- tetragonal AgCu2SnSe4 [I-42m], neutral vacant tin site (Va_{Sn}), supercell size: 32 atoms, reference: pure elements: HSE06 (remark: doubtful: it includes the strain energy of another functional's geometry) E_form 4.59 eV
- InSnSe3, neutral vacant tin site (Va_{Sn}) in a sheet, supercell size: 30 atoms, reference: pure elements: PBEsol E_form 1.44 eV
- tetragonal LaYAuZn [P4mm], neutral gold-on-yttrium antisite (Au_{Y}), supercell size: 32 atoms, reference: pure elements: SevenNet-0 (machine-learned potential) E_form 0.10 eV
- cubic Pd7Ag [Fm-3m], neutral silver-on-palladium antisite (Ag_{Pd}) (next to 12 Pd), 32-atom host supercell, Ag-rich regime: r2SCAN (remark: doubtful) E_form -0.07 eV
- monoclinic MgCd2Zn3Se6 [Cm], neutral oxygen in an interstitial position (O_{i}), supercell size: 36 atoms, reference: pure elements: LDA (remark: doubtful: it includes the strain energy of another functional's geometry) E_form -0.67 eV
- orthorhombic Al5Ge [Cmmm], neutral aluminum-on-germanium antisite (Al_{Ge}), 36-atom host supercell, Ge-rich regime: LDA (remark: doubtful: it includes the strain energy of another functional's geometry) E_form -0.47 eV
- hexagonal Mg3RuRh2Sn3 [P-62m], neutral magnesium self-interstitial (Mg_{i}), supercell size: 27 atoms, reference: pure elements: r2SCAN+SOC (remark: doubtful: it includes the strain energy of another functional's geometry) E_form 1.56 eV
- PdAu3Al [C2/m], neutral N interstitial, 30-atom cell, from the pure elements: PBEsol E_form 1.73 eV